Simulation summary

With PET-MAD-S 1.6 (machine-learned potential), we obtain for BaSr2Ca3 (P4/mmm, no. 123) an elastic stiffness coefficient c44 of 14.82 GPa and a Poisson's ratio (Voigt–Reuss–Hill average) of 0.308.
With r²SCAN, we obtain for PtIr2 (P-3m1, no. 164) a B_0 of 337 GPa.